Calculated properties

sodium lanthanum iron oxide (NaLa2FeO6) (R-3), neutral vacant lanthanum site (VLa), 30-atom cell by DFT-r2SCAN → mean outward relaxation of the nearest neighbours around the defect 0.117 Å, largest host-atom relaxation distance 0.174 Å
barium chromium oxide (Ba3CrO5) (I4/mcm), neutral vacant barium site (VBa) (8-fold site), 36-atom cell by DFT-r2SCAN → mean outward relaxation of the nearest neighbours around the defect 0.170 Å, largest host-atom relaxation distance 0.256 Å
VNi2Ga (P63/mmc), neutral Ga vacancy, 32-atom cell by DFT-r2SCAN → mean outward relaxation of the nearest neighbours around the defect -0.103 Å, largest host-atom relaxation distance 0.105 Å
Al4 As1 Sb3 (I-42m), neutral vacant antimony site (VSb) (site 2 of 3), 32-atom cell by DFT-r2SCAN → mean outward relaxation of the nearest neighbours around the defect -0.301 Å, largest host-atom relaxation distance 0.429 Å
intermetallic NbRhCu4 (F-43m), neutral niobium-on-rhodium antisite defect (NbRh), 24-atom cell by DFT-r2SCAN → mean outward relaxation of the nearest neighbours around the defect 0.018 Å, largest host-atom relaxation distance 0.046 Å
Sc4TiN5 (I4/mmm), neutral Sc vacancy (site 1 of 2), 50-atom cell by DFT-r2SCAN → mean outward relaxation of the nearest neighbours around the defect 0.146 Å, largest host-atom relaxation distance 0.191 Å
La2Ni4GeSi3 (P-4m2), neutral Ge-on-Si antisite (4-fold site), 30-atom cell by DFT-r2SCAN → mean outward relaxation of the nearest neighbours around the defect 0.054 Å, largest host-atom relaxation distance 0.056 Å
intermetallic Ag5Cu4 (P31m), neutral copper-on-silver antisite defect (CuAg) (next to 6 Ag and 6 Cu), 27-atom cell by DFT-r2SCAN → mean outward relaxation of the nearest neighbours around the defect -0.054 Å, largest host-atom relaxation distance 0.124 Å
scandium copper tin sulfide (ScCuSnS3) (Cmc21), neutral vacant sulfur site (VS) (next to 1 Cu, 2 Sc and 1 Sn), 36-atom cell by DFT-r2SCAN → mean outward relaxation of the nearest neighbours around the defect -0.392 Å, largest host-atom relaxation distance 1.152 Å
intermetallic MgLa2Zn (Fm-3m), neutral zinc-on-magnesium antisite defect (ZnMg), 32-atom cell by DFT-r2SCAN → mean outward relaxation of the nearest neighbours around the defect -0.131 Å, largest host-atom relaxation distance 0.131 Å
Ba4SrAu2O8 (I4/mmm), neutral Sr-on-Ba antisite, 30-atom cell by DFT-r2SCAN → mean outward relaxation of the nearest neighbours around the defect -0.069 Å, largest host-atom relaxation distance 0.097 Å
Li2RaSiS4 (I-42m), neutral Ra vacancy, 32-atom cell by DFT-r2SCAN → mean outward relaxation of the nearest neighbours around the defect -0.002 Å, largest host-atom relaxation distance 0.200 Å
CsNiCl3-type CsCdBr3, neutral vacant cadmium site (VCd), 30-atom cell by DFT-r2SCAN → mean outward relaxation of the nearest neighbours around the defect 0.144 Å, largest host-atom relaxation distance 0.246 Å
intermetallic TiTaW2Co12 (Amm2), neutral vacant tungsten site (VW) (site 1 of 2), 32-atom cell by DFT-r2SCAN → mean outward relaxation of the nearest neighbours around the defect -0.086 Å, largest host-atom relaxation distance 0.098 Å
lithium strontium selenide (Li2SrSe2) (P-3m1), neutral vacant selenium site (VSe), 30-atom cell by DFT-r2SCAN → mean outward relaxation of the nearest neighbours around the defect 0.014 Å, largest host-atom relaxation distance 0.070 Å
yttrium scandium indium nitride (Y2Sc2In3N7) (R3m), neutral scandium-on-yttrium antisite defect (ScY) (site 1 of 2), 42-atom cell by DFT-r2SCAN → mean outward relaxation of the nearest neighbours around the defect -0.079 Å, largest host-atom relaxation distance 0.080 Å
intermetallic Mo2NiAl5 (P4/mmm), neutral nickel-on-aluminum antisite defect (NiAl) (next to 8 Al and 4 Mo), 32-atom cell by DFT-PBEsol → mean outward relaxation of the nearest neighbours around the defect -0.013 Å, largest host-atom relaxation distance 0.095 Å
intermetallic RuIr6Ni (P4/mmm), neutral ruthenium-on-nickel antisite defect (RuNi), 32-atom cell by DFT-r2SCAN → mean outward relaxation of the nearest neighbours around the defect -0.001 Å, largest host-atom relaxation distance 0.019 Å
intermetallic BaLa2Zn3 (P4/mmm), neutral vacant zinc site (VZn) (14-fold site), 24-atom cell by DFT-r2SCAN → mean outward relaxation of the nearest neighbours around the defect 0.006 Å, largest host-atom relaxation distance 0.046 Å
HfPdSi (Pnma), neutral Pd-on-Si antisite, 24-atom cell by DFT-r2SCAN → mean outward relaxation of the nearest neighbours around the defect 0.047 Å, largest host-atom relaxation distance 0.155 Å
CrRu3 (Imm2), neutral Cr vacancy, 36-atom cell by DFT-r2SCAN → mean outward relaxation of the nearest neighbours around the defect -0.002 Å, largest host-atom relaxation distance 0.036 Å
titanium niobium silicide (TiNbSi4) (C2/m), neutral vacant niobium site (VNb), 36-atom cell by DFT-r2SCAN → mean outward relaxation of the nearest neighbours around the defect -0.122 Å, largest host-atom relaxation distance 0.177 Å
nickel gallium phosphide (Ni7GaP2) (I4/mmm), neutral vacant phosphorus site (VP), 50-atom cell by DFT-r2SCAN → mean outward relaxation of the nearest neighbours around the defect -0.051 Å, largest host-atom relaxation distance 0.083 Å
ThCr2Si2-type BaRu2As2 (I4/mmm), neutral vacant ruthenium site (VRu), 25-atom cell by DFT-r2SCAN → mean outward relaxation of the nearest neighbours around the defect -0.108 Å, largest host-atom relaxation distance 0.117 Å